Computed values

r2SCAN meta-GGA gives MgRuGe2 in Cmcm a shear modulus of 70.5 GPa, a Young's modulus of 176 GPa, a Poisson ratio of 0.25, a density of 7.07 g/cm³, a hydrostatic bulk modulus of 114 GPa and a universal anisotropy index of 0.74.
r2SCAN meta-GGA gives Y3Mg3IrCuGa in P-6 a mean Bader basin volume (Y) of 17.3 Å³, a mean Bader basin volume (Mg) of 8.4 Å³, a mean Bader basin volume (Ir) of 39.8 Å³, a mean Bader basin volume (Cu) of 39.6 Å³ and a mean Bader basin volume (Ga) of 38.0 Å³.
r2SCAN+U+rVV10 predicts that K3Tl3CrBr8 in C2/m has a field gradient Vzz (Cr) of -7.42 ×10²¹ V/m², a field gradient's asymmetry (Cr) of 0.01, a quadrupole coupling size (Cr) of 26.9 MHz and a highest NQR line (Cr) of 13.5 MHz.
r2SCAN+U gives CaFeV(P2O7)2 in No. 1 an electron density of states mass of 17 m_e, an effective density of conduction states at 300 K of 1.7e+21 per cm³, a distance to the next conduction band of its spin of 0.03 eV, a distance to the conduction bottom of the other spin of 1.44 eV, a hole mass of 18 m_e and a hole density of states mass of 9.5 m_e.